trigonal CsLaTe₂O₈ (P-3m1)
functional: BEEF-vdW
V/N: 24.8 Å3/atom